First-principles data

tetragonal Mn3Si4 (101) (I4/mmm), 8.5 Å thick film
functional: PBEsol+DMFT
largest lasting magnetic moment of any d shell in the paramagnetic regime: 3.303 μ_B
max. instantaneous d moment: 3.486 μ_B

tetragonal WPt9In2 (P4/mmm), point defect Pd_Pt (site 3 of 4), site fraction 1/18
functional: PBEsol+DMFT
largest lasting magnetic moment of any d shell in the paramagnetic regime: 0.021 μ_B
max. instantaneous d moment: 0.705 μ_B

Heusler Co2MnGa, point defect Pt_Co, site fraction 1/16
functional: PBEsol+DMFT
largest lasting magnetic moment of any d shell in the paramagnetic regime: 3.319 μ_B
max. instantaneous d moment: 3.523 μ_B

MnFe4 (I4/mmm), (001) surface, 14.0 Å film
functional: PBEsol+DMFT
largest lasting magnetic moment of any d shell in the paramagnetic regime: 2.628 μ_B
max. instantaneous d moment: 2.829 μ_B